According to r2SCAN+rVV10, the reaction SiMe3(OMe) → SiMe3* + OMe* (with further changes of bonds; SiMe3(OMe) = methoxytrimethylsilane) on OH-terminated amorphous HfO2 (6.7 OH nm⁻²) (1.19 nm² cell) (remark: one patch of a glass that a learned potential made) has a partial charge of the reacting Hf atom at the transition state from Bader analysis of 2.75 e and a partial charge of the reacting Si atom at the transition state from Bader analysis of 3.03 e.